Computed values

HISS+SOC gives a freestanding sheet of CuSe2Cl [#14] (3 layers) a calculated band gap of 1.93 eV. In experiments on bulk CuSe2Cl (P21/c), the optical gap is 1.6 eV (single crystal, 298 K, spectral reflectance). HSEsol gives Li2H6SO3 [#38] a calculated band gap of 4.21 eV.